Compound & Case & Method & Remark & Result \\
\hline
amorphous mixed oxide of indium, gallium and zinc in the atomic proportions 4:1:1 & O atom (bonded to 2 In and 2 Ga; 2.70 Å from the defect) at an O vacancy (charge 0; the missing O was bonded to 2 In and 1 Ga; nearest metals Ga at 1.6 Å, In at 1.8 Å, In at 2.5 Å, In at 3.3 Å and In at 3.5 Å) & r2SCAN meta-GGA & such values missed their lab check; a learned potential made the glass & ¹⁷O quadrupole coupling constant (C_Q) -1.68 MHz; quadrupole asymmetry parameter η 0.44 \\
ZnO (wurtzite), Cd content 8.33% of cation sites & (0001) epitaxial film, +1% biaxial strain, alloy modeled by one Zn44Cd4O48 SQS & r²SCAN+rVV10 & - & mean atomic charge of Zn from Bader analysis 1.29 e; mean atomic charge of Cd from Bader analysis 1.22 e; mean atomic charge of O from Bader analysis -1.28 e \\
hydroxylated α-Al2O3(0001) (15.3 bridging OH/nm²) & Zr atom (in C7H11NZr; bonded to N and 5 C, and to 3 O of the surface) of the adsorbed product of the step O-H* + O-Zr(C5H5)(NMe2)2* → (O)2Zr(C5H5)(NMe2)* + HNMe2 (earlier: ZrCp(NMe2)3 binds at O-H and loses NMe2 as HNMe2), adsorbed at a surface density of 0.73 × 10¹⁴ per cm² & HSE06 ΔSCF on r²SCAN+rVV10 geometries & not checked against measurements; the product may have lower forms; less sure for a transition metal in a compound & zirconium 3d5/2 core-level binding-energy shift relative to gas-phase CpZr(NMe2)3 Zr bonded to 3 N and 5 C 0.09 eV \\
aqueous cleavage of the Ge-O bond in Ge(GeH3)(OH)2-OGeH3 (cluster model of germanium's native oxide) by HCl & associative mechanism, 3 additional explicit waters, preformed etchant complex at 1 mol/L & r²SCAN-D4/SMD//B3LYP-D4 & this method missed its lab check & ΔG(separated reactants → reactant complex) at 25 °C 4.2 kJ mol⁻¹; Gibbs free energy of the first transition state (Ge-Cl bond formation and H transfer) relative to the separated reactants at 25 °C 20.1 kJ mol⁻¹; ΔGIM relative to the sum of the isolated reactants (adduct intermediate, T = 25 °C) 16.8 kJ mol⁻¹; ΔG of TS2 vs. separated reactants (Ge–O cleavage, 25 °C) 24.5 kJ mol⁻¹; G_rel of the product complex (25 °C, reference: infinitely separated reactants) 13.8 kJ mol⁻¹ \\